C6H16O4P2 (space group P-1), under 8 GPa
functional: HSE06+D3
remark: doubtful
directionally averaged hole effective mass (harmonic mean): 1.243 m₀

rhombohedral boron nitride
functional: r2SCAN+rVV10
remark: doubtful
directionally averaged hole effective mass (harmonic mean): 0.925 m₀

K2ZnCl2Br2 (space group I4/mmm)
functional: LDA+U
directionally averaged hole effective mass (harmonic mean): 1.434 m₀

ZrSn2PtS8 (space group P3m1), uniaxially strained by +2% along [1-100]
functional: r2SCAN+rVV10
directionally averaged hole effective mass (harmonic mean): 2.247 m₀
strain energy per atom: 3.650 meV atom⁻¹
uniaxial stress (+ tensile, − compressive): 2.721 GPa

C16H4Br4N4 (space group P-1), +3.6% biaxial strain in the (100) plane
functional: rVV10
remark: doubtful
directionally averaged hole effective mass (harmonic mean): 1.743 m₀

ordered CdAl1.5Ga0.5Se4 (space group C2)
functional: mBEEF
directionally averaged hole effective mass (harmonic mean): 0.537 m₀

NaO2Br (space group C2/c), constrained to the NaO2Cl lattice
functional: r2SCAN
directionally averaged hole effective mass (harmonic mean): 3.345 m₀

Y3ScIn4O12 (space group Pm)
functional: PBEsol
directionally averaged hole effective mass (harmonic mean): 1.577 m₀

Ca3Sc2O6 (space group I4/mmm)
functional: LAK
directionally averaged hole effective mass (harmonic mean): 1.270 m₀

C10H4N2S2 (space group P21/c), +3% equibiaxial strain in (010)
functional: rVV10
directionally averaged hole effective mass (harmonic mean): 2.464 m₀

GaAlBP3 (space group Cm)
functional: r2SCAN
directionally averaged hole effective mass (harmonic mean): 0.288 m₀
Hill shear modulus: 72.70 GPa
polycrystalline Young's modulus (Hill): 177.5 GPa
Poisson's ratio (Voigt–Reuss–Hill average): 0.221
Vickers hardness predicted by an empirical model: 10.98 GPa

cubic cesium lead chloride
functional: GLLB-SC
directionally averaged hole effective mass (harmonic mean): 0.240 m₀

magnesium metastannate (space group P4mm), constrained to the MgTiO3 lattice
functional: rev-vdW-DF2
remark: doubtful
directionally averaged hole effective mass (harmonic mean): 2.183 m₀

C18H4F4N4S4 (space group P-1), under 4.5 GPa
functional: r2SCAN+D3(BJ)
directionally averaged hole effective mass (harmonic mean): 1.198 m₀

GeSiO4 (space group C2)
functional: PBEsol
remark: doubtful
directionally averaged hole effective mass (harmonic mean): 3.507 m₀

BaPbTe2 (space group P4/mmm)
functional: SCAN
remark: doubtful
directionally averaged hole effective mass (harmonic mean): 0.215 m₀

ordered Ba0.5Sr0.5HfO3 (space group Fm-3m)
functional: MS1
remark: doubtful
directionally averaged hole effective mass (harmonic mean): 1.265 m₀

Ag2Zn2AlGaSe6 (space group P1), -4.5% uniaxial strain along [010], other dimensions held
functional: r2SCAN+D3(BJ)
directionally averaged hole effective mass (harmonic mean): 0.817 m₀
strain energy per atom: 15.95 meV atom⁻¹
uniaxial stress (+ tensile, − compressive): -4.846 GPa

Ca3GeO5 (space group P-43m), (001)-plane biaxial strain: -1.5%, cell clamped out of plane
functional: vdW-DF2
remark: doubtful
directionally averaged hole effective mass (harmonic mean): 2.103 m₀

PZO (space group Amm2)
functional: r2SCAN+SOC
directionally averaged hole effective mass (harmonic mean): 0.613 m₀

C4H5N3O2 (space group P1), uniaxially strained by +1% along [010]
functional: r2SCAN
directionally averaged hole effective mass (harmonic mean): 1.649 m₀

Mg2Hg2ZnTe5 (space group I-4m2)
functional: OFR2
directionally averaged hole effective mass (harmonic mean): 0.227 m₀

In3Ga4P6As (space group Cm), -2.25% biaxial strain in the (100) plane
functional: PBEsol
directionally averaged hole effective mass (harmonic mean): 0.168 m₀
strain energy per atom: 11.03 meV atom⁻¹
avg. in-plane stress (+ = tension): -3.473 GPa

Sn3As4 (space group P-43m), under 3 GPa
functional: PBEsol
directionally averaged hole effective mass (harmonic mean): 0.313 m₀

Li2BeSnSe4 (space group I-4), under 0.5 GPa
functional: rev-vdW-DF2
directionally averaged hole effective mass (harmonic mean): 0.514 m₀

ScCsSe2 (space group R-3m)
functional: PBEsol
directionally averaged hole effective mass (harmonic mean): 0.373 m₀
Hill shear modulus: 25.73 GPa
polycrystalline Young's modulus (Hill): 64.20 GPa
elastic tensor component C11: 73.94 GPa
elastic tensor component C12: 21.64 GPa

SbS2 (space group C2/m)
functional: MGGAC
directionally averaged hole effective mass (harmonic mean): 0.565 m₀

BeCd5Se6 (space group P3m1)
functional: r2SCAN
directionally averaged hole effective mass (harmonic mean): 0.333 m₀

Ta4Fe2NiPdSn4 (space group I-4)
functional: PBEsol
directionally averaged hole effective mass (harmonic mean): 1.310 m₀
Hill shear modulus: 81.24 GPa
polycrystalline Young's modulus (Hill): 210.9 GPa
elastic tensor component C11: 290.9 GPa
elastic tensor component C12: 115.0 GPa

ordered Mg0.5Zn1.5PbTe3 (space group P3m1)
functional: HLE16
directionally averaged hole effective mass (harmonic mean): 0.724 m₀

C12H8AgN5O3 (space group C2), at 4.5 GPa
functional: r2SCAN+rVV10
remark: doubtful
directionally averaged hole effective mass (harmonic mean): 3.750 m₀

MgZn6Se5Te2 (space group R3m), (0001)-plane biaxial strain: +1.6%, cell clamped out of plane
functional: PBEsol
remark: doubtful: the gap is so narrow that the bands may be inverted
directionally averaged hole effective mass (harmonic mean): 0.274 m₀